DFT results

A 2D form of WTaS₄ (space group #8) (1L) was studied in r²SCAN+D3(BJ)-ATM, where its density of states N(E) averaged over approximately EF ± 0.2 eV equals 0.348 states/eV per atom.